[r2SCAN molecular dynamics] clean Pt(111) surface, one impact of a neutral 6.8 eV Xe atom, incident angle 45° (0° = normal), undeflected path 1.31 Å from one Pt and 1.61 Å from a second, both in the top layer, sample at 0 K, depths referenced to the topmost host atom, negative outward (remark: one trajectory, not a mean): E_kin of the slab at 129.2 fs = 0.75 eV, E_kin of the slab at 135 fs = 0.95 eV, E_kin of the slab at 191.3 fs = 1.00 eV, E_kin of the slab at 243.1 fs = 0.69 eV, E_kin of the slab at 294.7 fs = 0.92 eV, E_kin of the slab at 346.7 fs = 1.33 eV
[r2SCAN molecular dynamics] F-terminated Si(100)-(2×1) (one F per dimer atom), one impact of a neutral 5 eV Cl atom, incident along the normal, on a line that passes 1.31 Å from Si 2.5 Å below the top and 0.63 Å from Si 3.9 Å below the top, slab at 0 K, depths below the host's highest atom, negative above it (remark: the total energy wasn't well conserved; one trajectory, not a mean): E_kin of the slab at 73.8 fs = 0.68 eV, E_kin of the slab at 86.4 fs = 0.44 eV, E_kin of the slab at 97.7 fs = 0.84 eV, E_kin of the slab at 106.5 fs = 1.22 eV, E_kin of the slab at 175.5 fs = 1.96 eV, E_kin of the slab at 229.5 fs = 2.74 eV
[r2SCAN molecular dynamics] clean W(100) surface, one impact of a neutral 8 eV He atom, incident at 90° to the surface plane, undeflected path 1.18 and 1.37 Å from W atoms at the top and 1.5 Å below it, respectively, target temperature 0 K, depth increasing inward from the highest host atom (remark: one trajectory, not a mean): E_kin of the slab at 23.8 fs = 0.21 eV, E_kin of the slab at 25.9 fs = 0.30 eV, E_kin of the slab at 37.1 fs = 0.83 eV, E_kin of the slab at 45.8 fs = 0.84 eV, E_kin of the slab at 53.2 fs = 0.70 eV, E_kin of the slab at 60.3 fs = 0.54 eV